- Au₂AgZn (P4/mmm), at p = 12 GPa: r²SCAN (remark: without LO-TO splitting) ω_max(Γ) 201 cm-1
- Ti₂MoSi₆ (C222): GGA-PBEsol (remark: without LO-TO splitting) ω_max(Γ) 416 cm-1
- MoPt3 (Pm-3m): LDA (remark: doubtful; without LO-TO splitting) ω_max(Γ) 171 cm-1
- HfAgGa (P-6m2), on the lattice of HfPdGa: HSE06 (remark: without LO-TO splitting) ω_max(Γ) 245 cm-1
- NaO3 (P21), +0.5% uniaxial strain along [001]: PET-OMat-S (machine-learned potential) (remark: without LO-TO splitting) ω_max(Γ) 1052 cm-1
- Ti₂Rh₂AsP (P-4m2), fixed Zr₂Rh₂AsP cell: GGA-PBEsol (remark: without LO-TO splitting) ω_max(Γ) 264 cm-1
- Mg₄Sc₄ZnCu (Cmmm): GGA-PBEsol (remark: without LO-TO splitting) ω_max(Γ) 250 cm-1
- Na3Ta2BiO9 (P-3m1): MACE-MPA-0 (machine-learned potential) (remark: without LO-TO splitting) ω_max(Γ) 881 cm-1
- OsAgO₄ (I-4): r²SCAN (remark: doubtful: it relaxed to a cell whose proportions differ from the given one's by over 8%; without LO-TO splitting) ω_max(Γ) 899 cm-1
- YCuS₂ (P3m1): r²SCAN (remark: without LO-TO splitting) ω_max(Γ) 342 cm-1
- AuAg₂In (Pmmm): PET-MAD-S 1.6 (machine-learned potential) (remark: without LO-TO splitting) ω_max(Γ) 143 cm-1
- Sr2AlAsO6 (Fm-3m): GGA-PBEsol (remark: without LO-TO splitting) ω_max(Γ) 786 cm-1